DFT results

Q: What does r²SCAN+rVV10 give for BiLiS2 (P-3m1, no. 164)?
A: The density is 5.41 g/cm³, the energy above competing phases is 44 meV/atom and the cohesive energy is 3.39 eV/atom.

Task: estimate the r2SCAN result for Ca2O7Os2 (Imm2, no. 44).
Answer: largest atomic moment 1.22 μB and magnetisation 0.00 T

Task: estimate the r2SCAN result for AlMn4Ti5 (P4/m, no. 83).
Answer: formation energy -0.18 eV/atom

Task: estimate the r2SCAN result for Ti6CrFe5N2 (Imma).
Answer: formation energy -0.68 eV/atom

Task: estimate the r²SCAN+U result for CaNiO2 (C2/c, no. 15).
Answer: density 4.84 g/cm³ and energy above competing phases 62 meV/atom

Q: What does r²SCAN+U give for CuFeLu2O5 (R3m, no. 160)?
A: The formation energy is -2.73 eV/atom.

Task: estimate the r²SCAN+U result for Ca2MoNiO6 (C2/m, no. 12).
Answer: formation energy -2.47 eV/atom

Task: estimate the HSE06 result for Co2TeO6 (P-31m).
Answer: calculated least direct gap 4.33 eV

Q: What does r2SCAN give for B4Mn4TaW2 (I4/mmm, no. 139)?
A: The net magnetic moment is 0.70 μB/atom.

Task: estimate the r2SCAN result for the (001) face of AsK3S3Te (Pnma, no. 62).
Answer: surface energy 0.23 J/m2

Task: estimate the r2SCAN result for C3Mo2N2Ti3 (R-3m, no. 166).
Answer: formation energy -1.07 eV/atom

Q: What does r2SCAN give for FeGa2Al (Pmn21)?
A: The density is 5.99 g/cm³, the energy above competing phases is -5 meV/atom and the cohesive energy is 3.63 eV/atom.

Q: What does r²SCAN+U give for the (0001) surface of Mo2O3 (R-3c)?
A: The surface energy is 1.52 J/m2.

Task: estimate the r²SCAN+rVV10 result for HgNiSe2 (P6_3/m, no. 176).
Answer: formation energy -0.10 eV/atom

Q: What does r2SCAN give for Mo3Ni2O8 (P6_3mc, no. 186)?
A: The density is 6.29 g/cm³, the energy above competing phases is 5 meV/atom and the cohesive energy is 5.58 eV/atom.

Task: estimate the derived from DFT (r²SCAN) result for RbKAgO(NO3) (P-1).
Answer: band gap of the r2SCAN run from which G0W0 starts 1.11 eV

Task: estimate the r2SCAN result for B8Mo3Ti (P-6m2, no. 187).
Answer: volume 9.1 Å³/atom

Task: estimate the r2SCAN result for the (110) face of C16CrHf12Zr3 (Im-3m, no. 229).
Answer: surface energy 2.99 J/m2

Q: What does r²SCAN+rVV10 give for AlBiPtSe4 (P-1, no. 2)?
A: The volume is 25.1 Å³/atom.

Q: What does HSE06 give for NiFe2O4 (NFO) (I2_12_12_1, no. 24)?
A: The volume is 10.4 Å³/atom.

Task: estimate the DFT (HSE06) result for FeHfMgO6V (R3, no. 146) (start: HSE06).
Answer: band gap of the HSE06 run from which G0W0 starts 2.36 eV

Q: What does r2SCAN give for Ga4Mg7 (P-6m2, no. 187)?
A: The shear modulus is 32 GPa and the Young's modulus is 79 GPa.

Task: estimate the r²SCAN+U+rVV10 result for O5Sb2Zn2 (P2_1/c, no. 14) (ISPIN = 1).
Answer: volume 15.3 Å³/atom

Q: What does r²SCAN+U give for NiTeO4 (P21212)?
A: The density is 6.44 g/cm³ and the energy above competing phases is 69 meV/atom.

Task: estimate the r2SCAN result for Ge2SiSr2 (P-1, no. 2).
Answer: volume 27.6 Å³/atom

Task: estimate the r²SCAN+rVV10 result for NiSb2Te5 (P-3m1) (remark: the magnetic order is undecided).
Answer: largest atomic moment 0.33 μB, magnetisation 0.01 T, size of the spin polarisation at Fermi level 15 % and lead of parallel spins over the best other order 0.0 meV per magnetic atom

Task: estimate the HSE06 result for Al2W3N6 (Cmcm).
Answer: calculated least direct gap 2.01 eV

Q: What does r2SCAN give for AgF6Li2 (C2/m, no. 12)?
A: The largest atomic moment is 0.40 μB, the magnetisation is 0.00 T and the lead of parallel spins over the best other order is -10 meV per magnetic atom.

Q: What does r2SCAN give for HgNaSb (P6_3mc, no. 186)?
A: The volume is 26.2 Å³/atom.

Q: What does r2SCAN give for the (10-10) surface of VN (P63/mmc)?
A: The surface energy is 2.47 J/m2.

Q: What does r²SCAN+rVV10 give for CoMnSe3 (C2/m)?
A: The formation energy is -0.52 eV/atom.

Task: estimate the r²SCAN+U result for O5TiZn4 (P-6m2, no. 187).
Answer: largest atomic moment 0.11 μB, magnetisation 0.04 T and size of the spin polarisation at Fermi level 12 %